First-principles data

Compound, System, Method, Remark, Shortest bond from adsorbate Br to surface Al [Å]
"Br on Al3Ti(110), Al-terminated and precovered with 8.6 Br adatoms/nm²", supercell area of 1.4 nm², rev-vdW-DF2, the surface itself rearranges; the layer rearranges into a lower form than its reference; an adsorbed state may be short-lived; the layer has a lower arrangement that the search missed; may include a further rebuilding of the surface, 2.47